| compound | space group | system | method | remark | result |
|---|---|---|---|---|---|
| In3GaAs3Sb | Pm | +1.5% uniaxial strain along [001] | PBEsol | - | theoretical E_gap 0.00 eV |
| AlGa4N2Sb3 | R3m, rhombohedral | - | PBEsol | without LO-TO splitting | highest phonon wavenumber at q = 0 (without LO–TO splitting) 699 cm-1 |